{"compound": "tetragonal SrTiO₃", "system": "Pt-on-Ti substitution (Pt_Ti), charge +1, spin 1/2, about C1 symmetry, nucleus: Pt with 6 O at 1.93 to 1.99 Å, part of the defect and with the most spin", "method": "HSE06", "remark": "some of the distortion may be the host's own", "spin-up minus spin-down electron count in the atom's Voronoi cell [electrons]": 0.452, "integrated s spin density inside the atomic PAW sphere [electrons]": 0.002, "atomic p spin population ρ_p (PAW sphere) [electrons]": 0.001, "N_d↑ − N_d↓ in the atom's PAW sphere [electrons]": 0.451}
{"compound": "o-HfO₂", "space_group": "Pca2₁, no. 29", "system": "La-on-Hf substitution paired with a Si-on-Hf substitution (La_Hf–Si_Hf), charge 0, spin 1/2, about C1 symmetry, nucleus: Hf with 7 O at 2.05 to 2.23 Å, 2.23 Å from the atom with the most spin", "method": "DD-PBE0 on HSE06 geometries", "remark": "a lower, rearranged state exists; the electron may be partly the host's own", "spin-up minus spin-down electron count in the atom's Voronoi cell [electrons]": -0.011}